Calculated properties

At the PBEsol on HSE06 geometries level, Fe on Ga's site next to interstitial H in wurtzite GaN in P63mc (charge +1, spin 5/2, about C3v symmetry, nucleus: Ga with 4 N at 1.90 to 2.01 Å and 1 Fe at 2.65 Å, 2.65 Å from the atom with the most spin, mean of 3 alike) (remark: the isotropic part lacks core polarization) shows a ⁶⁹Ga isotropic hyperfine coupling of 5.75 MHz and an axial hyperfine coupling constant b of ⁶⁹Ga (with A∥ = a + 2b) of 1.11 MHz.
At the PBEsol on HSE06 geometries level, N_O-Vac_Ga in monoclinic Ga2O3 (charge -1, spin 1/2, on the Ga site with 4 O at a mean 1.84 Å and the O site with 3 Ga at a mean 1.87 Å, about C1 symmetry, nucleus: Ga with 6 O at 1.89 to 2.14 Å, 4.28 Å from the atom with the most spin) (remark: this charge is never the stable one; the isotropic part lacks core polarization) shows a ⁶⁹Ga isotropic hyperfine coupling of 12.9 MHz and an axial hyperfine coupling constant b of ⁶⁹Ga (with A∥ = a + 2b) of 1.51 MHz.
According to r2SCAN on HSE06 geometries, Ir on Ga's site in InGaZnO4 in P2/m (Ga and Zn ordered in rows, charge +1, spin 1/2, about Cs symmetry, nucleus: Ga with 5 O at 1.85 to 2.20 Å, 3.43 Å from the atom with the most spin, mean of 2 alike) (remark: the isotropic part lacks core polarization; in a test radical the isotropic part was over 25% off the all-electron value) has a ⁶⁹Ga isotropic hyperfine coupling of 112 MHz and an axial hyperfine coupling constant b of ⁶⁹Ga (with A∥ = a + 2b) of 6.42 MHz.